{"compound": "Sr2TaN3", "space_group": "Cmc21", "method": "r²SCAN", "5d-projected electron count per Ta site in the occupied bands": 3.0, "normalized first moment of the occupied Ta 5d projected density of states about the VBM [eV]": -2.67, "2p-projected electron count per N site in the occupied bands": 4.4, "normalized first moment of the occupied N 2p projected density of states about the VBM [eV]": -1.62}
{"compound": "TiV2B4", "space_group": "Immm", "method": "r²SCAN", "3d-projected electron count per Ti site in the occupied bands": 2.9, "normalized first moment of the occupied Ti 3d projected density of states about EF [eV]": -3.31, "3d-projected electron count per V site in the occupied bands": 3.9, "normalized first moment of the occupied V 3d projected density of states about EF [eV]": -2.54, "2p-projected electron count per B site in the occupied bands": 2.6, "normalized first moment of the occupied B 2p projected density of states about EF [eV]": -4.89}
{"compound": "tetragonal Hf4TiIn3", "space_group": "P4/mmm", "method": "r²SCAN", "5d-projected electron count per Hf site in the occupied bands": 3.1, "normalized first moment of the occupied Hf 5d projected density of states about EF [eV]": -1.65, "3d-projected electron count per Ti site in the occupied bands": 2.8, "normalized first moment of the occupied Ti 3d projected density of states about EF [eV]": -1.28, "5s-projected electron count per In site in the occupied bands": 1.0, "normalized first moment of the occupied In 5s projected density of states about EF [eV]": -6.30}
{"compound": "monoclinic RbLiInF5", "space_group": "C2/c", "method": "r²SCAN", "4p-projected electron count per Rb site in the occupied bands": 6.0, "normalized first moment of the occupied Rb 4p projected density of states about the VBM [eV]": -6.26, "5s-projected electron count per In site in the occupied bands": 0.4, "normalized first moment of the occupied In 5s projected density of states about the VBM [eV]": -3.86, "5p-projected electron count per In site in the occupied bands": 0.5, "normalized first moment of the occupied In 5p projected density of states about the VBM [eV]": -2.15}
{"compound": "orthorhombic AgAu4", "space_group": "Immm", "method": "r²SCAN", "4d-projected electron count per Ag site in the occupied bands": 9.9, "normalized first moment of the occupied Ag 4d projected density of states about EF [eV]": -4.62, "5d-projected electron count per Au site in the occupied bands": 9.8, "normalized first moment of the occupied Au 5d projected density of states about EF [eV]": -4.28}
{"compound": "orthorhombic Eu2Ta2O7", "space_group": "Cmcm", "method": "r²SCAN", "2p-projected electron count per O site in the occupied bands": 4.9, "normalized first moment of the occupied O 2p projected density of states about EF [eV]": -5.90}
{"compound": "Ni5RuZn4", "space_group": "P4/mmm", "method": "r²SCAN", "3d-projected electron count per Ni site in the occupied bands": 9.0, "normalized first moment of the occupied Ni 3d projected density of states about EF [eV]": -1.82, "4d-projected electron count per Ru site in the occupied bands": 7.3, "normalized first moment of the occupied Ru 4d projected density of states about EF [eV]": -3.26, "3d-projected electron count per Zn site in the occupied bands": 10, "normalized first moment of the occupied Zn 3d projected density of states about EF [eV]": -7.47}
{"compound": "gillardite (Cu3Ni(OH)6Cl2)", "method": "r2SCAN+U", "1s-projected electron count per H site in the occupied bands": 0.3, "normalized first moment of the occupied H 1s projected density of states about the VBM [eV]": -6.19, "3p-projected electron count per Cl site in the occupied bands": 5.6, "normalized first moment of the occupied Cl 3p projected density of states about the VBM [eV]": -1.61}
{"compound": "LiNi(SO4)F", "space_group": "P-1", "method": "r2SCAN+U", "2p-projected electron count per F site in the occupied bands": 5.8, "normalized first moment of the occupied F 2p projected density of states about the VBM [eV]": -3.13}
{"compound": "triclinic C8H22Al2F2N2O8P2", "space_group": "P-1", "method": "r2SCAN+rVV10", "2p-projected electron count per C site in the occupied bands": 3.1, "normalized first moment of the occupied C 2p projected density of states about the VBM [eV]": -3.48, "3p-projected electron count per P site in the occupied bands": 1.1, "normalized first moment of the occupied P 3p projected density of states about the VBM [eV]": -4.95, "2p-projected electron count per O site in the occupied bands": 5.1, "normalized first moment of the occupied O 2p projected density of states about the VBM [eV]": -2.54}
{"compound": "Na2LaCeSe4", "space_group": "P2/m", "method": "r2SCAN+rVV10", "4p-projected electron count per Se site in the occupied bands": 4.8, "normalized first moment of the occupied Se 4p projected density of states about the VBM [eV]": -2.68}
{"compound": "C4H7KO6", "space_group": "Cc", "method": "r2SCAN+rVV10", "2p-projected electron count per O site in the occupied bands": 4.8, "normalized first moment of the occupied O 2p projected density of states about the VBM [eV]": -3.19}
{"compound": "monoclinic Rb3InO3", "space_group": "C2/m", "method": "r²SCAN", "4p-projected electron count per Rb site in the occupied bands": 5.9, "normalized first moment of the occupied Rb 4p projected density of states about the VBM [eV]": -10.04, "5s-projected electron count per In site in the occupied bands": 0.7, "normalized first moment of the occupied In 5s projected density of states about the VBM [eV]": -4.21, "5p-projected electron count per In site in the occupied bands": 0.8, "normalized first moment of the occupied In 5p projected density of states about the VBM [eV]": -1.70}
{"compound": "rhombohedral Rb3Y3NpO8", "space_group": "R-3m", "method": "r2SCAN+U", "4p-projected electron count per Rb site in the occupied bands": 5.9, "normalized first moment of the occupied Rb 4p projected density of states about the VBM [eV]": -11.68, "4d-projected electron count per Y site in the occupied bands": 1.2, "normalized first moment of the occupied Y 4d projected density of states about the VBM [eV]": -3.49, "6d-projected electron count per Np site in the occupied bands": 1.5, "normalized first moment of the occupied Np 6d projected density of states about the VBM [eV]": -3.92}
{"compound": "orthorhombic Y3ScPd4", "space_group": "Pmmm", "method": "r²SCAN", "4d-projected electron count per Y site in the occupied bands": 2.0, "normalized first moment of the occupied Y 4d projected density of states about EF [eV]": -2.50, "3d-projected electron count per Sc site in the occupied bands": 1.7, "normalized first moment of the occupied Sc 3d projected density of states about EF [eV]": -2.23, "4d-projected electron count per Pd site in the occupied bands": 9.3, "normalized first moment of the occupied Pd 4d projected density of states about EF [eV]": -3.48}
{"compound": "tetragonal La8SnBi5", "space_group": "I-4", "method": "r2SCAN+rVV10", "5p-projected electron count per Sn site in the occupied bands": 3.0, "normalized first moment of the occupied Sn 5p projected density of states about EF [eV]": -1.60, "6s-projected electron count per Bi site in the occupied bands": 1.6, "normalized first moment of the occupied Bi 6s projected density of states about EF [eV]": -10.91, "6p-projected electron count per Bi site in the occupied bands": 3.6, "normalized first moment of the occupied Bi 6p projected density of states about EF [eV]": -2.49}
{"compound": "tetragonal BaCo4Sb2O12", "space_group": "I4/m", "method": "r2SCAN+U", "5p-projected electron count per Sb site in the occupied bands": 1.0, "normalized first moment of the occupied Sb 5p projected density of states about the VBM [eV]": -5.21, "2p-projected electron count per O site in the occupied bands": 5.0, "normalized first moment of the occupied O 2p projected density of states about the VBM [eV]": -3.25}
{"compound": "Yb3Co2H12", "space_group": "P-3m1", "method": "r²SCAN", "5d-projected electron count per Yb site in the occupied bands": 1.7, "normalized first moment of the occupied Yb 5d projected density of states about EF [eV]": -5.32, "4f-projected electron count per Yb site in the occupied bands": 13.6, "normalized first moment of the occupied Yb 4f projected density of states about EF [eV]": -0.25, "3d-projected electron count per Co site in the occupied bands": 7.9, "normalized first moment of the occupied Co 3d projected density of states about EF [eV]": -3.23}
{"compound": "orthorhombic La6CuAg5", "space_group": "Cmmm", "method": "r²SCAN", "5d-projected electron count per La site in the occupied bands": 2.3, "normalized first moment of the occupied La 5d projected density of states about EF [eV]": -1.73, "4f-projected electron count per La site in the occupied bands": 0.2, "normalized first moment of the occupied La 4f projected density of states about EF [eV]": -1.45, "3d-projected electron count per Cu site in the occupied bands": 9.7, "normalized first moment of the occupied Cu 3d projected density of states about EF [eV]": -2.95}
{"compound": "Hf6PdTe2", "space_group": "P-62m", "method": "r²SCAN", "5p-projected electron count per Te site in the occupied bands": 4.1, "normalized first moment of the occupied Te 5p projected density of states about EF [eV]": -5.57}
{"compound": "monoclinic Ba2Ag2In", "space_group": "C2/m", "method": "r²SCAN", "5p-projected electron count per In site in the occupied bands": 2.8, "normalized first moment of the occupied In 5p projected density of states about EF [eV]": -1.80}
{"compound": "monoclinic Ba4AsSBr2", "space_group": "P2/m", "method": "r2SCAN+rVV10", "5p-projected electron count per Ba site in the occupied bands": 5.9, "normalized first moment of the occupied Ba 5p projected density of states about EF [eV]": -14.71, "4s-projected electron count per As site in the occupied bands": 1.8, "normalized first moment of the occupied As 4s projected density of states about EF [eV]": -10.05, "4p-projected electron count per As site in the occupied bands": 5.0, "normalized first moment of the occupied As 4p projected density of states about EF [eV]": -2.17}
{"compound": "tetragonal LaAg4Al2", "space_group": "I4/mmm", "method": "r²SCAN", "5d-projected electron count per La site in the occupied bands": 2.4, "normalized first moment of the occupied La 5d projected density of states about EF [eV]": -2.56, "4f-projected electron count per La site in the occupied bands": 0.2, "normalized first moment of the occupied La 4f projected density of states about EF [eV]": -2.57, "4d-projected electron count per Ag site in the occupied bands": 9.7, "normalized first moment of the occupied Ag 4d projected density of states about EF [eV]": -5.39}
{"compound": "triclinic C38H30Cl2O2P2Ru", "space_group": "P-1", "method": "r2SCAN+rVV10", "3p-projected electron count per P site in the occupied bands": 2.6, "normalized first moment of the occupied P 3p projected density of states about the VBM [eV]": -4.54, "2p-projected electron count per O site in the occupied bands": 4.4, "normalized first moment of the occupied O 2p projected density of states about the VBM [eV]": -7.07, "3p-projected electron count per Cl site in the occupied bands": 5.5, "normalized first moment of the occupied Cl 3p projected density of states about the VBM [eV]": -2.01}